- cubic Sr2NF (strontium nitride fluoride) in Fd-3m: r2SCAN+D3(BJ)-ATM electron band mass 0.39 m_0
- rhombohedral ScAlO3 (scandium aluminate) in R32: r2SCAN electron band mass 1.99 m_0
- orthorhombic MgZn2Se3 in Pmn2_1: PBEsol electron band mass 0.12 m_0
- rhombohedral MgZn4O5 in R-3m: optB86b-vdW+U electron band mass 0.24 m_0
- orthorhombic ScInTe3 in Cmc2_1: r2SCAN+D3(BJ) electron band mass 0.48 m_0
- rhombohedral Na2SiTeO6 in R3: r2SCAN electron band mass 0.54 m_0
- rhombohedral CsK3BeBi2 in R3m: HLE16 electron band mass 0.34 m_0
- tetragonal Cd2SnSiAs4 in I-4: HSE06 electron band mass 0.06 m_0
- tetragonal Na2AlGaS4 in I-4: OFR2 electron band mass 0.31 m_0
- rhombohedral Li4CdN2 in R-3m: HSE06 electron band mass 0.55 m_0
- trigonal SrRhO6I in P312: r2SCAN+rVV10 electron band mass 0.92 m_0
- monoclinic AgInSSe in Cc: TASK electron band mass 0.16 m_0